DFT results

Q: What does r2SCAN+rVV10 give for the reaction Si-C + NH3 → Si-NH2 + H-C of one molecule with one Si-C bond in hydrogenated a-SiC containing 42 atom % H (Si40C44H60 supercell) (at one 1.9 Å bond picked as typical, with the attacked Si bonded to 4 C, and the leaving C to 2 H and 2 Si at angles of 106°, 108° and 109° to the bond, at the transition state) (remark: the glass is a bond-switching model)?
A: The atoms-in-molecules (AIM) charge on the Si undergoing attack is 2.66 e, the QTAIM charge of the leaving C atom is -1.18 e, the Bader charge of the molecule-derived N is -1.46 e and the Bader charge of the transferred hydrogen is 0.48 e.

Task: estimate the r2SCAN+rVV10 result for the reaction Si-OH + HF → Si-F + H2O of one molecule with one Si-OH bond in a-SiO2 (1 OH per 6 Si, Si36O75H6 supercell) (at one 1.61 Å bond picked as typical, with the attacked Si bonded to 4 O, and the leaving O to 1 H and 1 Si at an angle of 124° to the bond, in the product) (remark: the glass is a bond-switching model).
Answer: atoms-in-molecules (AIM) charge on the Si undergoing attack 3.28 e and Bader charge of the molecule-derived F -0.85 e

Q: What does r2SCAN+rVV10 give for the reaction Si-C + HCl → Si-Cl + H-C of one molecule with one Si-C bond in organosilicate glass (SiCOH) with 25% of the bridging O atoms replaced by CH2 (Si32C16O48H32 supercell) (in the reacted structure, from one site chosen for its low-lying saddle point, scissile bond 1.87 Å, target Si with a first shell of 2 O and 2 C, leaving C with 2 H and 2 Si at 109°, 110° and 111° to the scissile bond) (remark: the glass is a bond-switching model)?
A: The atoms-in-molecules (AIM) charge on the Si undergoing attack is 3.06 e, the QTAIM charge of the leaving C atom is -0.73 e, the Bader charge of the molecule-derived Cl is -0.78 e and the Bader charge of the transferred hydrogen is 0.05 e.

Q: What does r2SCAN+rVV10 give for the reaction Si-O + NH3 → Si-NH2 + H-O of one molecule with one Si-O bond in bond-switching model of amorphous SiO2 at normal density (in the reactant complex for cleavage of one typical Si–O bond (length 1.61 Å, Si–O–Si angle 132°, Si center bound to 4 O, departing O to 2 Si)) (remark: the glass is a bond-switching model)?
A: The atoms-in-molecules (AIM) charge on the Si undergoing attack is 3.27 e, the QTAIM charge of the leaving O atom is -1.64 e, the Bader charge of the molecule-derived N is -1.19 e and the Bader charge of the transferred hydrogen is 0.41 e.

Task: estimate the r2SCAN+rVV10 result for the reaction Si-CH3 + H2O → Si-OH + CH4 of one molecule with one Si-CH3 bond in porous organosilicate glass (SiCOH) with two methyl groups to three Si (modelled as Si27C18O45H54) (at one 1.83 Å bond picked for a low transition state, with the attacked Si bonded to 3 O and 1 C, and the leaving C to 3 H and 1 Si at angles of 110°, 110° and 112° to the bond, in the product) (remark: the glass is a bond-switching model).
Answer: atoms-in-molecules (AIM) charge on the Si undergoing attack 3.26 e and Bader charge of the molecule-derived O -1.45 e

Q: What does r2SCAN+rVV10 give for the reaction Si-CH3 + HCl → Si-Cl + CH4 of one molecule with one Si-CH3 bond in carbon-doped oxide (SiCOH) with one CH3 for every three Si (amorphous Si30C10O55H30 model) (activated complex formed at one 1.84 Å bond taken as typical, where the attacked silicon bonds to 3 O and 1 C and the departing carbon to 3 H and 1 Si, making angles of 107°, 113° and 114° with the bond) (remark: the glass is a bond-switching model)?
A: The atoms-in-molecules (AIM) charge on the Si undergoing attack is 3.17 e, the QTAIM charge of the leaving C atom is -0.54 e, the Bader charge of the molecule-derived Cl is -0.71 e and the Bader charge of the transferred hydrogen is 0.15 e.

Q: What does r2SCAN+rVV10 give for the reaction Si-N + HF → Si-F + H-N of one molecule with one Si-N bond in amorphous SiCN:H dielectric whose H atomic fraction is 39% (represented by Si36N22C28H54) (at one 1.77 Å bond picked as typical, with the attacked Si bonded to 1 N and 3 C, and the leaving N to 3 Si at angles of 113° and 119° to the bond, with the molecule beside it, before it reacts) (remark: the glass is a bond-switching model)?
A: The atoms-in-molecules (AIM) charge on the Si undergoing attack is 2.85 e, the QTAIM charge of the leaving N atom is -2.28 e, the Bader charge of the molecule-derived F is -0.80 e and the Bader charge of the transferred hydrogen is 0.70 e.

Q: What does r2SCAN+rVV10 give for the reaction Si-C + H2O → Si-OH + H-C of one molecule with one Si-C bond in amorphous SiOCN (hydrogen content 11 at.%, cell composition Si40O40N18C10H14) (at one 1.88 Å bond picked as typical, with the attacked Si bonded to 2 O, 1 N and 1 C, and the leaving C to 4 Si at angles of 105°, 111° and 122° to the bond, with the molecule beside it, before it reacts) (remark: the glass is a bond-switching model)?
A: The atoms-in-molecules (AIM) charge on the Si undergoing attack is 3.06 e, the QTAIM charge of the leaving C atom is -2.73 e, the Bader charge of the molecule-derived O is -1.26 e and the Bader charge of the transferred hydrogen is 0.64 e.

Q: What does r2SCAN+rVV10 give for the reaction Si-N + HCl → Si-Cl + H-N of one molecule with one Si-N bond in Si3N4 in the amorphous state (one typical site with d(Si–N) = 1.8 Å, CN(attacked Si) = 4 N, CN(leaving N) = 3 Si, ∠Si–N–Si = 100° and 135° to this bond, no molecule present yet) (remark: a learned potential made the glass)?
A: The atoms-in-molecules (AIM) charge on the Si undergoing attack is 3.03 e and the QTAIM charge of the leaving N atom is -2.29 e.

Task: estimate the r2SCAN+rVV10 result for the reaction Si-O + H2O → Si-OH + H-O of one molecule with one Si-O bond in borosilicate glass (Si30B8O72 model, Si:B = 15:4) (one site picked for a low TS, d(Si–O) = 1.62 Å, CN(attacked Si) = 4 O, CN(leaving O) = 2 Si, θ(Si–O–Si) = 149°, pre-reactive complex) (remark: the glass is a bond-switching model).
Answer: atoms-in-molecules (AIM) charge on the Si undergoing attack 3.26 e, QTAIM charge of the leaving O atom -1.63 e, Bader charge of the molecule-derived O -1.26 e and Bader charge of the transferred hydrogen 0.63 e

Task: estimate the r2SCAN+rVV10 result for the reaction Si-N + H2O → Si-OH + H-N of one molecule with one Si-N bond in amorphous Si2N2O (at one 1.79 Å bond picked for a low transition state, with the attacked Si bonded to 4 N, and the leaving N to 3 Si at angles of 93° and 156° to the bond, with the molecule beside it, before it reacts) (remark: a learned potential made the glass).
Answer: atoms-in-molecules (AIM) charge on the Si undergoing attack 3.08 e, QTAIM charge of the leaving N atom -2.30 e, Bader charge of the molecule-derived O -1.30 e and Bader charge of the transferred hydrogen 0.65 e

Task: estimate the r2SCAN+rVV10 result for the reaction Si-H + NH3 → Si-NH2 + H2 of one molecule with one Si-H bond in amorphous hydrogenated silicon nitride (SiN:H) with 20 atomic percent hydrogen (simulation cell Si44N62H26) (at one 1.48 Å bond picked for a low transition state, with the attacked Si bonded to H at 1.48, N at 1.72, N at 1.73 and N at 1.75 Å, and the leaving H to 1 Si, before the molecule comes) (remark: the glass is a bond-switching model).
Answer: atoms-in-molecules (AIM) charge on the Si undergoing attack 3.00 e and QTAIM charge of the leaving H atom -0.68 e

Q: What does r2SCAN+rVV10 give for the reaction Si-N + NH3 → Si-NH2 + H-N of one molecule with one Si-N bond in Si4O5N2 in the amorphous state (TS, one representative scissile bond (originally 1.71 Å), attacked Si centre bound to 4 N, leaving-group N bound to 3 Si at 113° and 129° to the scissile bond) (remark: a learned potential made the glass; other bonds change too; the attacked bond doesn't fully break)?
A: The atoms-in-molecules (AIM) charge on the Si undergoing attack is 3.08 e, the QTAIM charge of the leaving N atom is -2.13 e, the Bader charge of the molecule-derived N is -1.57 e and the Bader charge of the transferred hydrogen is 0.53 e.

Task: estimate the r2SCAN+rVV10 result for the reaction Si-Si + HF → Si-F + H-Si of one molecule with one Si-Si bond in amorphous SiOₓ with x = 1.5 (modelled as Si44O66) (at one 2.34 Å bond picked as typical, with the attacked Si bonded to 2 O and 2 Si, and the leaving Si to 4 Si at angles of 96°, 97° and 104° to the bond, in the product) (remark: the glass is a bond-switching model).
Answer: atoms-in-molecules (AIM) charge on the Si undergoing attack 2.02 e, QTAIM charge of the leaving Si atom 0.97 e, Bader charge of the molecule-derived F -0.88 e and Bader charge of the transferred hydrogen -0.60 e

Task: estimate the r2SCAN+rVV10 result for the reaction Si-N + H2O → Si-OH + H-N of one molecule with one Si-N bond in amorphous hydrogenated silicon-rich nitride (SiN:H) with 13 atomic percent hydrogen (simulation cell Si52N56H16) (TS, one representative scissile bond (originally 1.71 Å), attacked Si centre bound to 4 N, leaving-group N bound to 3 Si at 105° and 117° to the scissile bond) (remark: the glass is a bond-switching model; the attacked bond doesn't fully break).
Answer: atoms-in-molecules (AIM) charge on the Si undergoing attack 3.11 e, QTAIM charge of the leaving N atom -2.18 e, Bader charge of the molecule-derived O -1.36 e and Bader charge of the transferred hydrogen 0.56 e

Q: What does r2SCAN+rVV10 give for the reaction Si-F + NH3 → Si-NH2 + HF of one molecule with one Si-F bond in fluorosilicate glass (SiOF) with 7% F (modelled as Si36F8O68) (at one 1.58 Å bond picked as typical, with the attacked Si bonded to F at 1.58, O at 1.61, O at 1.61 and O at 1.61 Å, and the leaving F to 1 Si, before the molecule comes) (remark: the glass is a bond-switching model)?
A: The atoms-in-molecules (AIM) charge on the Si undergoing attack is 3.28 e and the QTAIM charge of the leaving F atom is -0.84 e.

Task: estimate the r2SCAN+rVV10 result for the reaction Si-H + HF → Si-F + H2 of one molecule with one Si-H bond in amorphous SiCN:H dielectric whose H atomic fraction is 21% (represented by Si46N32C26H28) (at one 1.49 Å bond picked as typical, with the attacked Si bonded to H at 1.49, N at 1.87, C at 1.88 and C at 1.98 Å, and the leaving H to 1 Si, at the transition state) (remark: the glass is a bond-switching model).
Answer: atoms-in-molecules (AIM) charge on the Si undergoing attack 2.78 e, QTAIM charge of the leaving H atom -0.48 e, Bader charge of the molecule-derived F -0.78 e and Bader charge of the transferred hydrogen 0.43 e

Task: estimate the r2SCAN+rVV10 result for the reaction Si-O + HCl → Si-Cl + H-O of one molecule with one Si-O bond in PSG with a cation fraction P/(P + Si) of 1/9 (model Si32P4O74) (before the reactant molecule is introduced, at a 1.63 Å bond chosen as representative, target Si bound to 4 O, leaving-group O shared by 2 Si with a bridging angle of 156°) (remark: the glass is a bond-switching model).
Answer: atoms-in-molecules (AIM) charge on the Si undergoing attack 3.27 e and QTAIM charge of the leaving O atom -1.64 e

Task: estimate the r2SCAN+rVV10 result for the reaction Si-C + H2O → Si-OH + H-C of one molecule with one Si-C bond in amorphous SiBCN (hydrogen content 8 at.%, cell composition Si28B24N54C8H10) (product configuration for scission of one 1.81 Å bond selected as typical, originally with 2 N and 2 C on the attacked Si and 2 B and 2 Si on the outgoing C, whose other bonds lay at 81°, 104° and 132° to it) (remark: the glass is a bond-switching model; other bonds change too; the attacked bond doesn't fully break).
Answer: atoms-in-molecules (AIM) charge on the Si undergoing attack 2.99 e, QTAIM charge of the leaving C atom -2.20 e, Bader charge of the molecule-derived O -1.38 e and Bader charge of the transferred hydrogen 0.06 e

Q: What does r2SCAN+rVV10 give for the reaction Si-O + H2 → Si-H + H-O of one molecule with one Si-O bond in amorphous silicon oxycarbide with 9% C and no H (modelled as Si42C10O64) (at one 1.61 Å bond picked as typical, with the attacked Si bonded to 4 O, and the leaving O to 2 Si at an angle of 129° to the bond, in the product) (remark: the glass is a bond-switching model; the attacked bond doesn't fully break)?
A: The atoms-in-molecules (AIM) charge on the Si undergoing attack is 3.15 e, the QTAIM charge of the leaving O atom is -1.52 e, the Bader charge on the attacking H atom of the molecule is -0.66 e and the Bader charge of the transferred hydrogen is 0.69 e.

Q: What does r2SCAN+rVV10 give for the reaction Si-Si + HF → Si-F + H-Si of one molecule with one Si-Si bond in a-SiO_x with x = 1.75 (simulation cell: Si40O70) (at one 2.35 Å bond picked for a low product, with the attacked Si bonded to 3 O and 1 Si, and the leaving Si to 3 O and 1 Si at angles of 106°, 111° and 113° to the bond, before the molecule comes) (remark: the glass is a bond-switching model)?
A: The atoms-in-molecules (AIM) charge on the Si undergoing attack is 2.36 e and the QTAIM charge of the leaving Si atom is 2.55 e.